Relaxed structures from a DFT study of SiH3SiH2SiH2 adsorbed on Si-terminated NbSi2(10-12) precovered with 5.2 I per nm²

They can include metastable forms and reference structures, such as a clean host or a free molecule. Learned potentials proposed many of the starting structures, and made any amorphous part.

A slab (H7I8Nb27Si63), relaxed in rev-vdW-DF2 with the first 45 atoms held:
105
Lattice="14.3393 0 0 -4.658 10.7008 0 0 0 27.5" pbc="T T F"
Si 10.837 1.617 6
Si 6.56 2.243 6.037
Si -0.275 5.184 6
Si 9.787 5.81 6.037
Si 2.952 8.751 6
Si -1.325 9.377 6.037
Si 13.782 0.504 6.487
Si 2.67 4.071 6.487
Si 5.897 7.638 6.487
Nb 8.364 0.541 6.881
Si 4.105 1.081 6.863
Nb 11.592 4.108 6.881
Si 7.332 4.648 6.863
Nb 0.479 7.674 6.881
Si 10.559 8.215 6.863
Nb 0.284 2.986 7.313
Nb 3.511 6.553 7.313
Nb 6.738 10.12 7.313
Nb 1.702 0.082 7.744
Nb 4.929 3.648 7.744
Nb 8.156 7.215 7.744
Si 9.119 3.031 7.763
Si -1.993 6.598 7.763
Si 1.234 10.165 7.763
Si 12.238 1.901 8.138
Si 1.126 5.468 8.138
Si 4.353 9.035 8.138
Si 6.803 2.023 8.588
Si 2.526 2.649 8.626
Si 10.03 5.59 8.588
Si 5.753 6.216 8.626
Si -1.082 9.157 8.588
Si 8.981 9.783 8.626
Si 9.748 0.911 9.076
Si -1.364 4.478 9.076
Si 1.863 8.045 9.076
Nb 4.331 0.947 9.47
Si 0.071 1.487 9.451
Nb 7.558 4.514 9.47
Si 3.298 5.054 9.451
Nb 10.785 8.081 9.47
Si 6.525 8.621 9.451
Nb 10.589 3.393 9.901
Nb -0.523 6.96 9.901
Nb 2.704 10.526 9.901
Nb 12.012 0.508 10.288
Si 5.094 3.435 10.322
Nb 0.9 4.069 10.284
Si 8.325 6.996 10.332
Nb 4.127 7.638 10.285
Si -2.791 10.57 10.324
Si 8.224 2.291 10.694
Si 11.448 5.856 10.716
Si 0.34 9.43 10.704
Si 4.955 10.209 11.146
Si 2.689 2.416 11.241
Si 12.83 3.071 11.156
Si 5.914 5.983 11.241
Si 1.726 6.638 11.15
Si 9.139 9.552 11.245
Si 5.731 1.312 11.745
Si -2.151 8.453 11.747
Si 8.97 4.855 11.781
Nb 0.278 1.392 11.988
Nb 3.506 4.957 11.995
Nb 6.73 8.526 11.996
Si 10.427 1.884 12.192
Si -0.631 5.43 12.182
Si 2.593 8.992 12.181
Nb 3.355 0.209 12.435
Nb 6.584 3.773 12.423
Nb 9.803 7.346 12.449
Nb 8.001 0.824 12.821
Nb 0.122 7.952 12.84
Si 12.257 0.393 12.907
Si 1.173 3.945 12.904
Nb 11.257 4.391 12.881
Si 4.398 7.5 12.908
Si 4.224 2.76 13.105
Si 7.449 6.322 13.102
Si -3.662 9.902 13.103
Si -2.192 6.699 13.516
Si 1.038 10.251 13.517
Si 8.881 3.128 13.618
Si -1.053 2.919 13.735
Si 2.149 6.497 13.739
Si 5.358 10.054 13.731
H 11.352 4.536 14.88
I 3.179 1.519 15.108
I 6.413 5.062 15.11
I 9.616 8.71 15.11
Si 10.132 3.68 15.464
I 6.939 0.472 15.563
I -0.942 7.6 15.562
H 10.774 2.403 15.904
I -0.551 2.379 16.182
I 2.581 5.865 16.169
I 5.79 9.408 16.163
H 9.131 6.312 16.992
Si 9.561 4.93 17.363
H 8.41 4.233 18.019
H -1.754 5.585 18.133
Si 11.408 4.971 18.815
H 11.745 3.577 19.226
H 11.076 5.772 20.033

A slab (H7I8Nb27Si63), relaxed in rev-vdW-DF2 with the first 45 atoms held:
105
Lattice="14.3393 0 0 -4.658 10.7008 0 0 0 27.5" pbc="T T F"
Si 10.837 1.617 6
Si 6.56 2.243 6.037
Si -0.275 5.184 6
Si 9.787 5.81 6.037
Si 2.952 8.751 6
Si -1.325 9.377 6.037
Si 13.782 0.504 6.487
Si 2.67 4.071 6.487
Si 5.897 7.638 6.487
Nb 8.364 0.541 6.881
Si 4.105 1.081 6.863
Nb 11.592 4.108 6.881
Si 7.332 4.648 6.863
Nb 0.479 7.674 6.881
Si 10.559 8.215 6.863
Nb 0.284 2.986 7.313
Nb 3.511 6.553 7.313
Nb 6.738 10.12 7.313
Nb 1.702 0.082 7.744
Nb 4.929 3.648 7.744
Nb 8.156 7.215 7.744
Si 9.119 3.031 7.763
Si -1.993 6.598 7.763
Si 1.234 10.165 7.763
Si 12.238 1.901 8.138
Si 1.126 5.468 8.138
Si 4.353 9.035 8.138
Si 6.803 2.023 8.588
Si 2.526 2.649 8.626
Si 10.03 5.59 8.588
Si 5.753 6.216 8.626
Si -1.082 9.157 8.588
Si 8.981 9.783 8.626
Si 9.748 0.911 9.076
Si -1.364 4.478 9.076
Si 1.863 8.045 9.076
Nb 4.331 0.947 9.47
Si 0.071 1.487 9.451
Nb 7.558 4.514 9.47
Si 3.298 5.054 9.451
Nb 10.785 8.081 9.47
Si 6.525 8.621 9.451
Nb 10.589 3.393 9.901
Nb -0.523 6.96 9.901
Nb 2.704 10.526 9.901
Nb 12.009 0.497 10.284
Si 5.101 3.441 10.335
Nb 0.897 4.067 10.28
Si 8.317 6.998 10.317
Nb 4.129 7.624 10.287
Si -2.794 10.566 10.327
Si 8.217 2.297 10.719
Si 11.444 5.865 10.699
Si 0.337 9.432 10.704
Si 12.838 3.064 11.143
Si 1.724 6.635 11.144
Si 2.686 2.411 11.233
Si 9.141 9.549 11.239
Si 4.954 10.193 11.152
Si 5.946 5.99 11.297
Si -2.155 8.45 11.746
Si 5.733 1.31 11.758
Si 8.931 4.904 11.759
Nb 0.275 1.388 11.996
Nb 3.499 4.954 11.991
Nb 6.739 8.51 12
Si 10.474 1.849 12.179
Si -0.639 5.417 12.181
Si 2.586 8.985 12.172
Nb 3.348 0.207 12.442
Nb 9.794 7.344 12.424
Nb 6.567 3.757 12.482
Nb 8.009 0.799 12.847
Nb 11.224 4.383 12.821
Nb 0.113 7.948 12.832
Si 12.263 0.341 12.908
Si 1.151 3.9 12.898
Si 4.375 7.476 12.908
Si 4.203 2.758 13.107
Si -3.676 9.884 13.112
Si 7.447 6.323 13.236
Si 8.902 3.114 13.502
Si -2.212 6.686 13.501
Si 1.026 10.244 13.516
Si -1.151 2.858 13.724
Si 2.041 6.385 13.723
Si 5.306 9.953 13.732
H 6.176 3.759 14.501
Si 6.4 5.261 15.015
I 3.157 1.526 15.119
H 4.995 5.762 15.066
I 9.585 8.649 15.107
I 10.159 4.086 15.516
I -0.993 7.63 15.545
I 6.932 0.434 15.571
I -0.736 2.207 16.155
I 2.345 5.693 16.161
I 5.732 9.227 16.157
Si 7.146 5.039 17.247
H 7.683 3.663 17.486
H 8.235 6.03 17.511
H 4.348 4.325 18.6
H 4.753 6.734 18.569
Si 5.379 5.394 18.756
H 5.949 5.309 20.136

A slab (H7I8Nb27Si63), relaxed in rev-vdW-DF2 with the first 45 atoms held:
105
Lattice="14.3393 0 0 -4.658 10.7008 0 0 0 27.5" pbc="T T F"
Si 10.837 1.617 6
Si 6.56 2.243 6.037
Si -0.275 5.184 6
Si 9.787 5.81 6.037
Si 2.952 8.751 6
Si -1.325 9.377 6.037
Si 13.782 0.504 6.487
Si 2.67 4.071 6.487
Si 5.897 7.638 6.487
Nb 8.364 0.541 6.881
Si 4.105 1.081 6.863
Nb 11.592 4.108 6.881
Si 7.332 4.648 6.863
Nb 0.479 7.674 6.881
Si 10.559 8.215 6.863
Nb 0.284 2.986 7.313
Nb 3.511 6.553 7.313
Nb 6.738 10.12 7.313
Nb 1.702 0.082 7.744
Nb 4.929 3.648 7.744
Nb 8.156 7.215 7.744
Si 9.119 3.031 7.763
Si -1.993 6.598 7.763
Si 1.234 10.165 7.763
Si 12.238 1.901 8.138
Si 1.126 5.468 8.138
Si 4.353 9.035 8.138
Si 6.803 2.023 8.588
Si 2.526 2.649 8.626
Si 10.03 5.59 8.588
Si 5.753 6.216 8.626
Si -1.082 9.157 8.588
Si 8.981 9.783 8.626
Si 9.748 0.911 9.076
Si -1.364 4.478 9.076
Si 1.863 8.045 9.076
Nb 4.331 0.947 9.47
Si 0.071 1.487 9.451
Nb 7.558 4.514 9.47
Si 3.298 5.054 9.451
Nb 10.785 8.081 9.47
Si 6.525 8.621 9.451
Nb 10.589 3.393 9.901
Nb -0.523 6.96 9.901
Nb 2.704 10.526 9.901
Nb 12.01 0.503 10.29
Si 5.092 3.431 10.326
Nb 0.896 4.068 10.285
Si 8.321 7 10.323
Nb 4.125 7.633 10.281
Si -2.793 10.567 10.329
Si 8.223 2.295 10.708
Si 11.454 5.868 10.698
Si 0.338 9.431 10.706
Si 1.722 6.63 11.148
Si 4.95 10.199 11.147
Si 2.685 2.414 11.245
Si 12.848 3.082 11.169
Si 5.913 5.978 11.237
Si 9.145 9.55 11.245
Si 8.954 4.885 11.744
Si -2.15 8.448 11.75
Si 5.738 1.31 11.754
Nb 0.276 1.388 11.993
Nb 3.504 4.954 11.992
Nb 6.73 8.521 11.993
Si 10.477 1.853 12.182
Si -0.628 5.41 12.194
Si 2.592 8.986 12.175
Nb 3.357 0.206 12.438
Nb 6.577 3.775 12.437
Nb 9.804 7.345 12.432
Nb 8.012 0.811 12.849
Nb 11.221 4.392 12.82
Nb 0.122 7.946 12.841
Si 12.259 0.338 12.913
Si 1.149 3.88 12.913
Si 4.382 7.479 12.898
Si 4.218 2.758 13.107
Si 7.438 6.325 13.108
Si -3.663 9.892 13.114
Si 8.913 3.125 13.507
Si -2.195 6.679 13.504
Si 1.035 10.243 13.52
Si 2.109 6.438 13.73
Si 5.302 9.957 13.728
Si 13.077 2.737 13.754
I 3.215 1.514 15.13
I 6.369 5.089 15.106
I 9.628 8.62 15.111
I 10.137 4.137 15.545
I 6.958 0.436 15.571
I -0.948 7.562 15.562
H 0.182 0.991 15.948
Si -0.64 2.246 15.999
I 5.746 9.205 16.134
I 2.565 5.844 16.17
H 0.294 3.35 16.408
H 10.858 1.439 17.41
Si 12.199 1.964 17.794
H 12.014 3.285 18.477
H 8.792 9.842 18.502
Si 13.27 0.439 19.223
H 0.285 0.956 19.59
H 12.502 0.183 20.479

A slab (H7I8Nb27Si63), relaxed in rev-vdW-DF2 with the first 45 atoms held:
105
Lattice="14.3393 0 0 -4.658 10.7008 0 0 0 27.5" pbc="T T F"
Si 10.837 1.617 6
Si 6.56 2.243 6.037
Si -0.275 5.184 6
Si 9.787 5.81 6.037
Si 2.952 8.751 6
Si -1.325 9.377 6.037
Si 13.782 0.504 6.487
Si 2.67 4.071 6.487
Si 5.897 7.638 6.487
Nb 8.364 0.541 6.881
Si 4.105 1.081 6.863
Nb 11.592 4.108 6.881
Si 7.332 4.648 6.863
Nb 0.479 7.674 6.881
Si 10.559 8.215 6.863
Nb 0.284 2.986 7.313
Nb 3.511 6.553 7.313
Nb 6.738 10.12 7.313
Nb 1.702 0.082 7.744
Nb 4.929 3.648 7.744
Nb 8.156 7.215 7.744
Si 9.119 3.031 7.763
Si -1.993 6.598 7.763
Si 1.234 10.165 7.763
Si 12.238 1.901 8.138
Si 1.126 5.468 8.138
Si 4.353 9.035 8.138
Si 6.803 2.023 8.588
Si 2.526 2.649 8.626
Si 10.03 5.59 8.588
Si 5.753 6.216 8.626
Si -1.082 9.157 8.588
Si 8.981 9.783 8.626
Si 9.748 0.911 9.076
Si -1.364 4.478 9.076
Si 1.863 8.045 9.076
Nb 4.331 0.947 9.47
Si 0.071 1.487 9.451
Nb 7.558 4.514 9.47
Si 3.298 5.054 9.451
Nb 10.785 8.081 9.47
Si 6.525 8.621 9.451
Nb 10.589 3.393 9.901
Nb -0.523 6.96 9.901
Nb 2.704 10.526 9.901
Nb 12.012 0.502 10.284
Si 5.098 3.429 10.332
Nb 0.9 4.072 10.285
Si 8.321 7.003 10.324
Nb 4.126 7.642 10.288
Si -2.791 10.569 10.322
Si 8.221 2.289 10.716
Si 11.452 5.863 10.704
Si 0.339 9.425 10.694
Si 1.728 6.642 11.146
Si 2.687 2.416 11.241
Si 12.838 3.071 11.15
Si 5.912 5.985 11.245
Si 9.143 9.55 11.241
Si 4.945 10.205 11.156
Si 8.961 4.886 11.747
Si -2.154 8.445 11.744
Si 5.743 1.288 11.781
Nb 0.278 1.39 11.995
Nb 3.503 4.959 11.996
Nb 6.732 8.526 11.988
Si 10.481 1.863 12.182
Si -0.634 5.425 12.181
Si 2.541 9.018 12.192
Nb 3.357 0.206 12.423
Nb 6.576 3.779 12.449
Nb 9.809 7.343 12.435
Nb 11.234 4.385 12.84
Nb 0.116 7.958 12.821
Si 12.286 0.378 12.904
Nb 8.03 0.825 12.881
Si 1.17 3.933 12.908
Si 4.371 7.527 12.907
Si 4.222 2.755 13.102
Si 7.45 6.335 13.103
Si -3.661 9.893 13.105
Si 8.92 3.132 13.516
Si -2.189 6.684 13.517
Si 0.996 10.262 13.618
Si -1.078 2.93 13.739
Si 2.131 6.487 13.731
Si 5.401 10.053 13.735
H 8.123 0.97 14.881
I 3.184 1.496 15.109
I 6.389 5.142 15.111
I 9.633 8.653 15.108
Si 6.904 0.114 15.465
I 10.17 4.032 15.563
I -0.946 7.606 15.563
H 2.888 9.539 15.905
I -0.646 2.299 16.17
I 2.563 5.841 16.163
I 5.903 9.517 16.183
H 5.892 2.742 16.993
Si 6.323 1.36 17.363
H 5.171 0.659 18.012
H 9.338 2.032 18.158
Si 8.162 1.402 18.826
H 8.508 0.007 19.225
H 7.816 2.188 20.05

A slab (H7I8Nb27Si63), relaxed in rev-vdW-DF2 with the first 45 atoms held:
105
Lattice="14.3393 0 0 -4.658 10.7008 0 0 0 27.5" pbc="T T F"
Si 10.837 1.617 6
Si 6.56 2.243 6.037
Si -0.275 5.184 6
Si 9.787 5.81 6.037
Si 2.952 8.751 6
Si -1.325 9.377 6.037
Si 13.782 0.504 6.487
Si 2.67 4.071 6.487
Si 5.897 7.638 6.487
Nb 8.364 0.541 6.881
Si 4.105 1.081 6.863
Nb 11.592 4.108 6.881
Si 7.332 4.648 6.863
Nb 0.479 7.674 6.881
Si 10.559 8.215 6.863
Nb 0.284 2.986 7.313
Nb 3.511 6.553 7.313
Nb 6.738 10.12 7.313
Nb 1.702 0.082 7.744
Nb 4.929 3.648 7.744
Nb 8.156 7.215 7.744
Si 9.119 3.031 7.763
Si -1.993 6.598 7.763
Si 1.234 10.165 7.763
Si 12.238 1.901 8.138
Si 1.126 5.468 8.138
Si 4.353 9.035 8.138
Si 6.803 2.023 8.588
Si 2.526 2.649 8.626
Si 10.03 5.59 8.588
Si 5.753 6.216 8.626
Si -1.082 9.157 8.588
Si 8.981 9.783 8.626
Si 9.748 0.911 9.076
Si -1.364 4.478 9.076
Si 1.863 8.045 9.076
Nb 4.331 0.947 9.47
Si 0.071 1.487 9.451
Nb 7.558 4.514 9.47
Si 3.298 5.054 9.451
Nb 10.785 8.081 9.47
Si 6.525 8.621 9.451
Nb 10.589 3.393 9.901
Nb -0.523 6.96 9.901
Nb 2.704 10.526 9.901
Nb 12.013 0.504 10.289
Si 5.092 3.433 10.323
Nb 0.896 4.068 10.289
Si 8.318 6.999 10.324
Nb 4.126 7.636 10.284
Si -2.792 10.564 10.325
Si 8.226 2.295 10.707
Si 11.453 5.863 10.701
Si 0.337 9.43 10.704
Si 1.723 6.635 11.146
Si 2.683 2.409 11.234
Si 12.842 3.073 11.176
Si 5.913 5.981 11.236
Si 9.142 9.546 11.244
Si 4.953 10.208 11.152
Si 5.737 1.308 11.748
Si 8.961 4.877 11.746
Si -2.152 8.443 11.748
Nb 0.279 1.379 11.994
Nb 3.499 4.954 11.996
Nb 6.728 8.521 11.994
Si 10.48 1.859 12.194
Si -0.644 5.417 12.177
Si 2.587 8.993 12.173
Nb 3.353 0.205 12.432
Nb 6.572 3.775 12.436
Nb 9.803 7.338 12.433
Nb 8.006 0.814 12.845
Nb 11.231 4.388 12.835
Nb 0.119 7.948 12.839
Si 12.273 0.361 12.911
Si 1.155 3.932 12.915
Si 4.383 7.504 12.907
Si 4.216 2.756 13.091
Si 7.437 6.321 13.106
Si -3.666 9.886 13.113
Si 8.901 3.123 13.511
Si -2.197 6.68 13.512
Si 1.028 10.246 13.518
Si 2.127 6.479 13.731
Si 5.344 10.017 13.738
Si -1.03 2.897 13.779
I 3.189 1.526 15.103
I 6.33 5.102 15.098
I 9.607 8.608 15.101
I 10.075 4.15 15.544
I 6.937 0.447 15.566
I -0.955 7.589 15.562
Si -1.05 2.412 16.118
I 2.521 5.801 16.163
I 5.764 9.339 16.167
H 12.01 1.641 16.264
H -1.264 3.742 16.789
H 1.169 0.128 16.978
Si 0.423 1.278 17.578
H 3.118 3.012 18.028
H 13.825 0.683 18.591
Si 1.892 2.649 18.798
H 1.192 3.904 19.205
H 2.317 1.917 20.031

A slab (I8Nb27Si60), relaxed in rev-vdW-DF2 with the first 45 atoms held:
95
Lattice="14.3393 0 0 -4.658 10.7008 0 0 0 27.5" pbc="T T F"
Si 10.837 1.617 6
Si 6.56 2.243 6.037
Si -0.275 5.184 6
Si 9.787 5.81 6.037
Si 2.952 8.751 6
Si -1.325 9.377 6.037
Si 13.782 0.504 6.487
Si 2.67 4.071 6.487
Si 5.897 7.638 6.487
Nb 8.364 0.541 6.881
Si 4.105 1.081 6.863
Nb 11.592 4.108 6.881
Si 7.332 4.648 6.863
Nb 0.479 7.674 6.881
Si 10.559 8.215 6.863
Nb 0.284 2.986 7.313
Nb 3.511 6.553 7.313
Nb 6.738 10.12 7.313
Nb 1.702 0.082 7.744
Nb 4.929 3.648 7.744
Nb 8.156 7.215 7.744
Si 9.119 3.031 7.763
Si -1.993 6.598 7.763
Si 1.234 10.165 7.763
Si 12.238 1.901 8.138
Si 1.126 5.468 8.138
Si 4.353 9.035 8.138
Si 6.803 2.023 8.588
Si 2.526 2.649 8.626
Si 10.03 5.59 8.588
Si 5.753 6.216 8.626
Si -1.082 9.157 8.588
Si 8.981 9.783 8.626
Si 9.748 0.911 9.076
Si -1.364 4.478 9.076
Si 1.863 8.045 9.076
Nb 4.331 0.947 9.47
Si 0.071 1.487 9.451
Nb 7.558 4.514 9.47
Si 3.298 5.054 9.451
Nb 10.785 8.081 9.47
Si 6.525 8.621 9.451
Nb 10.589 3.393 9.901
Nb -0.523 6.96 9.901
Nb 2.704 10.526 9.901
Nb 12.013 0.506 10.291
Si 5.086 3.435 10.312
Nb 0.899 4.066 10.286
Si 8.31 6.988 10.32
Nb 4.124 7.634 10.289
Si -2.792 10.569 10.329
Si 8.226 2.295 10.705
Si 11.447 5.863 10.705
Si 0.341 9.43 10.708
Si 12.831 3.074 11.155
Si 5.942 6.003 11.225
Si 1.728 6.627 11.152
Si 9.138 9.545 11.24
Si 4.96 10.191 11.155
Si 2.695 2.419 11.263
Si 8.945 4.912 11.726
Si 5.723 1.313 11.763
Si -2.161 8.443 11.756
Nb 0.271 1.396 11.998
Nb 3.523 4.954 12.003
Nb 6.746 8.495 12.029
Si 10.445 1.875 12.204
Si -0.644 5.421 12.182
Si 2.595 8.991 12.174
Nb 3.352 0.203 12.447
Nb 6.582 3.782 12.381
Nb 9.776 7.341 12.431
Nb 8.003 0.817 12.842
Nb 11.211 4.391 12.841
Nb 0.122 7.943 12.84
Si 12.271 0.392 12.909
Si 1.169 3.928 12.911
Si 4.416 7.5 12.914
Si 4.234 2.771 13.138
Si -3.674 9.894 13.102
Si 7.323 6.185 13.217
Si 8.844 3.171 13.53
Si -2.21 6.682 13.517
Si 1.029 10.241 13.52
Si -1.125 2.909 13.74
Si 2.202 6.537 13.746
Si 5.389 10.087 13.737
I 3.16 1.484 15.121
I 9.608 8.662 15.099
I 6.952 0.411 15.567
I 10.07 4.145 15.558
I -0.928 7.547 15.563
I 2.742 5.911 16.144
I -0.686 2.301 16.17
I 5.836 9.463 16.161
